Computed values

a fault with a vector of about [0 -0.5 0.33], which began as the Mo-rich antiphase boundary on (0 0 1) with displacement vector 1/3[0 0 1] in C11b MoSi2; r2SCAN meta-GGA (remark: it slid to another displacement vector as it relaxed); excess volume per area (against the perfect crystal with as many atoms): 0.36 Å; shortest Si-Si distance: 2.48 Å; shortest Si-Mo distance: 2.43 Å; shortest Mo-Mo distance: 3.20 Å
gas-phase reaction ZrCp2(OiPr)2 → ZrCp2(OH)(OiPr) + propene; transition-state theory on PBE0-D3(BJ) (remark: not checked against measurements); log10 of the high-pressure rate constant in s⁻¹ (200 °C): -14.8; log10 of the high-pressure rate constant in s⁻¹ (300 °C): -9.8; log10 of the high-pressure rate constant in s⁻¹ (400 °C): -6.2
IrAl [#221], free-standing (111) slab, 0.43 nm thick,, 5 atomic planes thick, aluminum outermost on each side; r2SCAN meta-GGA; density of states at the Fermi level: 0.833 states/(eV atom)
Au substituting for Cu in amorphous Cu$_{50}$Ta$_{50}$, average over sites; RPBE on r²SCAN geometries (remark: not checked against measurements; a learned potential made the glass; only 2 sites gave a value; sites were chosen for an easy hop of the host's atom); binding energy to a neighbouring Cu vacancy (positive if they attract): 0.11 eV; barrier to hop into a neighbouring Cu vacancy: 0.44 eV
first activated complex formed as HBr splits the indium–antimony bond of In(OH)$_{2}$(H$_{2}$O)-SbH$_{2}$ (a cluster mimicking InSb) in aqueous solution, 3 further explicit waters, etchant at 1 mol/L, its parts already together, direct path with no adduct; at this point: H transfer; B3LYP-D4/C-PCM; In-Sb distance (bond to the leaving group): 2.760 Å; magnitude of the imaginary frequency: 534 cm-1
wurtzite GaN with 33.3% Sc on the cation sublattice, (0001) film, -3% biaxial strain, one Ga$_{32}$Sc$_{16}$N$_{48}$ SQS; r²SCAN+rVV10; effective coordination number of Ga: 4.0; mean bond length of Ga: 1.938 Å; effective coordination number of Sc: 4.0; mean bond length of Sc: 2.053 Å; effective coordination number of N: 3.9; mean bond length of N: 1.968 Å
adsorbed CH$_{3}$ on the (211) surface of rhodium, cell cross-section 1.07 nm^2; RPBE//rev-vdW-DF2; mean adsorption energy per adsorbate (negative if bound) (0.9 per nm²): -1.88 eV; mean adsorption energy per adsorbate (negative if bound) (2.8 per nm²): -1.88 eV; mean adsorption energy per adsorbate (negative if bound) (5.6 per nm²): -1.62 eV; mean adsorption energy per adsorbate (negative if bound) (7.5 per nm²): -1.52 eV; mean adsorption energy per adsorbate (negative if bound) (8.4 per nm²): -1.40 eV; mean adsorption energy per adsorbate (negative if bound) (9.4 per nm²): -1.28 eV
gas-phase reaction CH3NCNCH3 → CH3NC + CH3N; PBE0-D3(BJ) (remark: not checked against measurements); reaction enthalpy at 298 K: 340.6 kJ/mol; reaction entropy at 298 K and 1 bar: 147 J/(mol K)
amorphous SiO$_{2}$ surface with Si-CH$_{3}$ species at an areal density of 4.1 nm⁻², Al atom (bonded to 2 C and Cl, and to O of the surface) of intact adsorbed AlMe2Cl, at a coverage of 0.69/nm²; PBEsol ΔSCF on r²SCAN+rVV10 geometries (remark: its lab check passed, but had no case like this; one small patch, and a learned potential made the glass; its calibration, in a metal, may not carry over); core-level Al 2p3/2 binding energy (from the vacuum level of the adsorbate-free surface, calibrated to one measured line): 78.10 eV
beta-Si3N4 [P63/m], Ge on Si's site next to a vacancy of N, on the N site with 3 Si neighbours at a mean 1.74 Å, net spin 1 μB at charge -2 and 0 μB at charge -3, in a metastable form at charge -2; r2SCAN meta-GGA (remark: it has rearranged away from the named sites); mass-weighted displacement ΔQ between the charge states (-2/-3): 2.55 amu^½ Å; largest displacement of an atom between the charge states (-2/-3): 0.25 Å
a shorted capacitor of wurtzite Al0.67Sc0.33N (0001) between Al(111) electrodes, 8 cation planes thick, ordered alloy with zigzag chains of the rarer cation, fcc Al strained to fit the film, abrupt single-domain model, with 1/3 H added for each outermost cation at its top interface, polarized toward the top interface; r²SCAN+rVV10 (remark: not checked against measurements; an electrode reconstructed; an electrode reconstructed in the reference capacitor; includes any change in the interface's reconstruction); energy change from the stoichiometric interface (relative to H2 at 0 K, uncorrected): -0.12 eV per H added
gaseous AsOI, name: iodooxoarsenic; ωB97M-V//ωB97X-D3(BJ); ground-state spin multiplicity: 1
uncovered TiN(100) compared with amorphous Al$_{2}$O$_{3}$ having an OH density of 7.2 nm⁻², initial uptake of MoO2Br2 after the inhibitor aniline (100 Pa; a full layer wherever it stays), partial pressure of the precursor: 10 Pa; transition-state theory on rev-vdW-DF2//r²SCAN+rVV10 (no better than guessing on published processes) (remark: this method missed its lab check on sticking probabilities; first steps on ideal surfaces, not a film's selectivity; one patch of a glass that a learned potential made; the slab has a lower form; this approach missed its lab check on selectivity; uptake on TiN(100) is rough); log10 of the uptake rate on TiN(100) over that on Al2O3 (250 °C): -12.7
bixbyite indium oxide, interstitial nitrogen (N$_{\mathrm{i}}$), charge +1, spin 1, about C1 symmetry, nucleus: In with 5 O at 2.07 to 2.22 Å and 1 N at 2.42 Å, 2.42 Å from the atom with the most spin; HSE06 hybrid DFT (remark: the isotropic part lacks core polarization); principal ¹¹⁵In hyperfine value (smallest in size): 9.01 MHz; principal ¹¹⁵In hyperfine value (middle in size): 10.1 MHz; principal ¹¹⁵In hyperfine value (largest in size): 33.2 MHz
single W adatom on a pseudomorphic W monolayer on Mo(110); r²SCAN+rVV10 (remark: the added element's arrangement is assumed); distance to the nearest W atom (at the easiest hop's saddle): 2.39 Å; height above the clean surface's outermost atom (at the easiest hop's saddle): 1.87 Å; Bader charge (at the easiest hop's saddle): -0.14 e; magnitude of its Hirshfeld spin moment (at the easiest hop's saddle): 0.00 μB
a free-standing (100) film of 8 cation layers cut from tetragonal (P42/nmc) Hf0.5Zr0.5O2, indexed on a 3.6 × 3.6 × 5.2 Å cell, Hf and Zr in alternate planes, 2×1 cell, bare; PBEsol on r²SCAN+rVV10 geometries (remark: not checked against measurements; it may have no barrier to the lower form; only metastable); surface energy (mean of both faces): 1.60 J/m2; energy relative to the bulk monoclinic (P21/c) phase: 571.0 meV per cation; magnitude of the difference between its faces' vacuum levels: 1.41 eV
hydroxylated m-ZrO$_{2}$($\bar{1}$11) with 4.5 × 10¹⁴ bridging OH/cm², reaction O-H* + Ru(tmm)(CO)3 → O-Ru(CO)3(tmm·H)* (Ru(tmm)(CO)3 = tricarbonyl(trimethylenemethane)ruthenium) at a full inhibitor layer of butanethiol (bound by BuSH + OH* → C4H9S* + H2O; 3.0 per nm²), 1.33 nm² periodic slab, gas held at 10 Pa; transition-state theory on optB88-vdW//r²SCAN+rVV10 (remark: not checked against measurements; with estimated vibrations); log10 of the rate constant of the reaction from the adsorbed state in s⁻¹ (250 °C): 0.8
HfO$_{2}$($\bar{1}$11) (monoclinic, hydroxylated, 2.3 terminal OH nm⁻² + 2.3 bridging OH nm⁻²), C atom (bonded to 2 C and F) of intact adsorbed hexafluorobutadiene, at a coverage of 0.76/nm²; HSE06 ΔSCF on r²SCAN+rVV10 geometries (remark: its lab check passed, but had no case like this; a bond of the surface opens); core-level C 1s binding energy (from the vacuum level of the adsorbate-free surface, calibrated to one measured line): 292.43 eV
amorphous oxide of In and Ga in the atomic ratio 1:1, O atom (bonded to 1 In and 2 Ga; to 2 In and 1 Ga without the defect; 3.04 Å from the defect) at an O vacancy (charge +2; the missing O was bonded to 1 In and 2 Ga; nearest metals Ga at 1.9 Å, In at 2.5 Å, Ga at 2.7 Å, In at 3.4 Å and Ga at 3.5 Å); LAK on r²SCAN geometries (remark: such values missed their lab check; a learned potential made the glass; includes a lasting rearrangement of the glass; the sign means little, as η is near 1); quadrupole coupling C_Q of ¹⁷O: 3.19 MHz
HfCl$_{4}$* on diamond(100)-2×1 with singly H-terminated dimer atoms, associative (non-dissociative) adsorption at 0.99 nm⁻²; CCSD(T)-corrected RPA+rSE//r²SCAN+rVV10 (remark: not checked against measurements); adsorption energy (negative if bound): -0.38 eV
unimolecular decomposition of the free HN$_{3}$ cation to H + NNN⁺, parent molecule: hydrazoic acid; ωB97M-V//ωB97X-D3(BJ) (remark: not checked against measurements); dissociation energy at 0 K: 4.09 eV
gaseous WCl3(NMe2)3; PBE0-D3(BJ); shortest W-Cl distance (centre to ligand): 2.359 Å; longest W-Cl distance (centre to ligand): 2.390 Å; shortest W-N distance (centre to ligand): 1.947 Å; longest W-N distance (centre to ligand): 1.968 Å; intrinsic atomic orbital charge on the central W: 1.47 e; Bader charge on the central W: 2.62 e
an O vacancy with added F near the interface of amorphous HfO2 on amorphous InGaZnO4, 6.3 Å into the amorphous InGaZnO4 from interface 1; HISS (remark: one site in one model; includes a wider rearrangement of the stack; not checked against measurements); binding energy (positive if bound) relative to a free F atom (Fermi level at the CBM of amorphous InGaZnO4): 4.61 eV
w-AlN(0001) capacitor (Ta(111) electrodes, shorted, V = 0), 8 cation planes thick, bcc Ta strained to fit the film, abrupt single-domain model, at the interface that the polarization points away from; r²SCAN+rVV10 (remark: not checked against measurements; an electrode reconstructed); areal density of contacts from the film's N to the electrode's Ta: 10.3 per nm²; shortest length of contacts from the film's N to the electrode's Ta: 2.03 Å; mean length of contacts from the film's N to the electrode's Ta: 2.12 Å; areal density of contacts from the film's Al to the electrode's Ta: 25.7 per nm²; shortest length of contacts from the film's Al to the electrode's Ta: 2.90 Å; mean length of contacts from the film's Al to the electrode's Ta: 3.16 Å